{"formula": "In-Ga-Zn oxide (amorphous, 2:1:3 metal atomic ratio)", "case": "O atom (bonded to 1 In and 2 Zn; 3.61 Å from the defect) at interstitial H (charge +1; as a hydroxyl; nearest metals Zn at 2.4 Å, Zn at 2.5 Å, Zn at 2.6 Å, Ga at 2.9 Å and Zn at 3.2 Å)", "xc": "LAK on r2SCAN geometries", "remark": "such values missed their lab check; a learned potential made the glass; includes a lasting rearrangement of the glass", "¹⁷O quadrupole coupling C_Q (eQV_zz/h) [MHz]": -3.24}
{"formula": "In-Ga-Zn oxide (amorphous, 1:4:1 metal atomic ratio)", "case": "O atom (bonded to 1 In, 1 Ga and 1 Zn; 2.77 Å from the defect) at an O vacancy holding one H (charge -1; as H on metal; the missing O was bonded to 2 Ga and 1 Zn; nearest metals Zn at 1.6 Å, Ga at 1.7 Å, Ga at 1.9 Å, Ga at 3.2 Å and Ga at 3.2 Å)", "xc": "r2SCAN meta-GGA", "remark": "such values missed their lab check; a learned potential made the glass; metals trap two of the electrons, and in HSE06 such forms are almost never as stable as charge +1", "¹⁷O quadrupole coupling C_Q (eQV_zz/h) [MHz]": 5.77, "quadrupolar asymmetry parameter η_Q": 0.21}
{"formula": "amorphous indium gallium oxide with an atomic In:Ga ratio of 1:2", "case": "O atom (bonded to 1 In and 2 Ga; 2.65 Å from the defect) at an O vacancy holding two H (charge 0; as two H on metals; the missing O was bonded to 3 Ga; nearest metals Ga at 1.9 Å, Ga at 2.3 Å, Ga at 2.7 Å, Ga at 3.0 Å and Ga at 3.3 Å)", "xc": "r2SCAN meta-GGA", "remark": "such values missed their lab check; a learned potential made the glass; includes a lasting rearrangement of the glass", "¹⁷O quadrupole coupling C_Q (eQV_zz/h) [MHz]": 5.69, "quadrupolar asymmetry parameter η_Q": 0.18}
{"formula": "In-Ga-Zn oxide (amorphous, 5:1:3 metal atomic ratio)", "case": "O atom (bonded to 2 In, 1 Ga and 1 Zn; 3.72 Å from the defect) at an O vacancy (charge +2; the missing O was bonded to 2 In and 2 Zn; nearest metals In at 2.3 Å, In at 2.5 Å, Zn at 2.5 Å, Zn at 2.7 Å and Zn at 2.8 Å)", "xc": "HSE06 on r2SCAN geometries", "remark": "such values missed their lab check; a learned potential made the glass; includes a lasting rearrangement of the glass; the sign means little, as η is near 1", "¹⁷O quadrupole coupling C_Q (eQV_zz/h) [MHz]": -1.19}